| Formula | Symmetry | Case | Method | Result |
|---|---|---|---|---|
| Sc2Pd3Sn2 | R3m | (11-20) surface, 4.5 Å film | HISS | work function 3.87 eV |
| Al₄PAsSb₂ | No. 8 | (010)-oriented surface, 8.3 Å film | HSEsol | electron affinity 4.11 eV |